Within MACE-MPA-0 (machine-learned potential), MnCu3Fe6Al6 [C2, no. 5] is found to have a mixing energy relative to Mn2Fe3Al3 and Cu2Fe3Al3 in the Immm structure of 12.97 meV atom⁻¹.
Within MACE-MPA-0 (machine-learned potential), MnCuFe3Al3 [Imm2] is found to have a mixing energy relative to Mn2Fe3Al3 and Cu2Fe3Al3 in the Immm structure of 20.80 meV atom⁻¹.